Calculated properties

oxygen vacancy near the a-SiO₂/a-InGaZnO₄ interface, a-InGaZnO₄ side of interface 1, d = 0.8 Å | HSE06 (remark: one site in one model; one charge is only metastable; the glass itself may hold the carrier; includes a wider rearrangement of the stack; an unsure charge correction; a lower structure may be missing; this method missed its lab check) | (+2/0) charge transition level above the a-InGaZnO₄ VBM 3.23 eV
C_O + F near the interface of amorphous HfO₂ on amorphous InGaZnO₄, a-InGaZnO₄ side of interface 1, d = 0.9 Å | r2SCAN (remark: one site in one model; one charge is only metastable; the glass itself may hold the carrier; includes a wider rearrangement of the stack; the same calculation in HSE06 missed its lab check) | (+2/+1) charge transition level above the a-InGaZnO₄ VBM 1.95 eV